Computed values

When C6FeGe2N6 (space group P-3) is calculated with SOGGA11, the hole mass (harmonic mean over directions) is 4.352 m_e.

We ran vdW-DF-C09 on Bi2N2O2Si (space group P-3m1) and found that its hole mass (harmonic mean over directions) is 1.128 m_e.

We ran AM05 on CdCoCsH6 (space group P312) (at 3 GPa) (remark: doubtful) and found that its hole mass (harmonic mean over directions) is 7.621 m_e.

When Bi12HfO20 (space group I23) is calculated with GGA-PBEsol, the hole mass (harmonic mean over directions) is 0.881 m_e.

We ran r2SCAN+rVV10 on C6H14O5 (space group C2) (at 3 GPa) and found that its hole mass (harmonic mean over directions) is 1.954 m_e.

When CsNa2P (space group R-3m) (on the lattice of CsNa2As) is calculated with GGA-PBEsol (remark: doubtful: the gap is so narrow that the bands may be inverted), the hole mass (harmonic mean over directions) is 0.215 m_e.

We ran rev-vdW-DF2 on Au2CaGeS2Se2 (space group C2) (-1.2% biaxial strain in the (100) plane) and found that its hole mass (harmonic mean over directions) is 0.599 m_e, its energy relative to the unstrained cell is 0.977 meV/atom and its mean in-plane stress, positive in tension is -0.493 GPa.

When Ag3CuS2 (space group I41/a) (+1.6% biaxial strain in the (001) plane, other dimensions held) is calculated with GGA-PBEsol (remark: doubtful), the hole mass (harmonic mean over directions) is 0.600 m_e.

When F2I4PbRb2 (space group I4/mmm) is calculated with r²SCAN, the hole mass (harmonic mean over directions) is 0.820 m_e.

We ran r²SCAN on C3H9Br2IO (space group C2/c) (remark: doubtful) and found that its hole mass (harmonic mean over directions) is 2.729 m_e.

When distrontium stannate (Sr2SnO4) (space group P21/c) (+1.6% uniaxial strain along [010]) is calculated with GGA-PBEsol (remark: doubtful), the hole mass (harmonic mean over directions) is 3.377 m_e.

When Cd4SSe2Te (space group P-4m2) is calculated with DFT-LDA (remark: doubtful: the gap is so narrow that the bands may be inverted), the hole mass (harmonic mean over directions) is 0.092 m_e.

We ran GLLB-SC on Kr (space group Fm-3m) (at 4 GPa) (remark: doubtful) and found that its hole mass (harmonic mean over directions) is 1.310 m_e.

We ran r2SCAN+D3(BJ)-ATM on C6H2Br2N2O (space group P212121) (at 1 GPa) and found that its hole mass (harmonic mean over directions) is 5.261 m_e.

When F6Rb3Sb (space group R3) (+2% biaxial strain in the (0001) plane, other dimensions held) is calculated with HSE (remark: doubtful), the hole mass (harmonic mean over directions) is 6.828 m_e.

We ran r²SCAN on SeTe2Zn3 (space group C222) (-0.75% biaxial strain in the (001) plane) and found that its hole mass (harmonic mean over directions) is 0.328 m_e, its energy relative to the unstrained cell is 0.877 meV/atom and its mean in-plane stress, positive in tension is -0.712 GPa.